DFT results

Zn₂SrSi₂ (Imm2, no. 44) / LDA (remark: doubtful: it includes the strain energy of another functional's geometry) / heat of formation: -0.3 eV per atom
PdCo2 (P-3m1) / PBE / magnetization M: 1.3 μB per atom
W₃Hf₃C₂N₄ (P321, no. 150) / r2SCAN / heat of formation: -0.8 eV per atom
H4MgCdO4 (C2/m) / vdW-DF-C09 / V/N: 9 A^3/atom
TiO2 (P6422), neutral O vacancy, 27-atom cell / GFN1-xTB (tight binding) / calculated widest DOS gap near the Fermi level E_F: 1.494 eV / calculated E_LUMO − E_HOMO: 1.440 eV; vs measured: undoped TiO2 (phase not stated): band gap 3.05 eV (above 800 K)
Janus SnSSe, 2D sheet, N = 3 layers / r2SCAN+D3(BJ) (remark: doubtful) / electron affinity (EA): 5.8 eV
Zn₂CuY (Fm-3m, no. 225) / PBE / VRH Poisson's ratio: 0.401 / polycrystalline longitudinal sound velocity: 3.829 km/s / transverse elastic wave velocity in the polycrystal: 1.559 km/s / Debye temperature from elastic constants: 202.7 K
(100)-oriented SnCuAg₂ surface (P2₁/m, no. 11), 14.6 Å thick film / PBE / work function φ: 4.2 eV
RuSc, slab model of the (110) surface, thickness ≈ 9 Å, Zr substituted for the outermost Sc / PBE / mean distance to the closest neighbouring atom: 2.730 Å / thickness t measured between outermost atomic centres: 6.787 Å / shortest interatomic distance between a substituted site and the remainder of the film: 2.719 Å
Al₂S₃ (aluminium sulphide) (R-3c, no. 167), neutral V(S) center, supercell size: 40 atoms / HSEsol / calculated widest DOS gap near the Fermi level E_F: 2.648 eV / calculated E_LUMO − E_HOMO: 2.648 eV; vs measured: undoped Al2S3 (α, P61): band gap 4.1 eV (300 K)
Ga₄Te₃S (P3m1, no. 156) / PET-OMat-S+D3(BJ) (machine-learned potential) / bulk modulus B: 25 GPa
(110)-oriented CsCl-type CuY surface, 7.4 Å thick film / r2SCAN (remark: doubtful: it includes the strain energy of another functional's geometry) / specific surface energy: 1.2 J m⁻²
(100)-oriented rutile-type zirconium oxide surface, 7.4 Å thick film / SevenNet-l3i5 (machine-learned potential) / specific surface energy: 1.1 J m⁻²; vs measured: ZrO2 (monoclinic, P21/c): mean surface energy 2.9 J/m² (surface enthalpy, hydrated surface, averaged over facets, calorimetry on nanoparticles)
(0001)-oriented hcp titanium surface, 6.9 Å thick film / PBEsol / specific surface energy: 2.2 J m⁻²; vs measured: Ti (P63/mmc): mean surface energy 1.7 J/m²
InGaAsSb (P3m1), (11-20) surface, 8.6 Å film / PBE+D3 / ionization potential: 4.8 eV
SnGeO₄ (Pmmm, no. 47) / r2SCAN / G_Hill: 113.2 GPa / E_VRH: 291.9 GPa / VRH Poisson's ratio: 0.290 / polycrystalline longitudinal sound velocity: 7.644 km/s / transverse elastic wave velocity in the polycrystal: 4.159 km/s / Debye temperature from elastic constants: 624.9 K